Computed values

compound, case, functional, remark, E_seg vs. substitutional solute in bulk Rh (E_seg < 0: segregation favored) [eV]
Pd segregated at the Σ3 (112)[1-10] symmetric tilt grain boundary in fcc Rh, "solute on the Rh site 0.5 Å away from the interface plane, boundary area of 0.71 nm² per solute atom", r2SCAN meta-GGA, this method missed its lab check, -0.11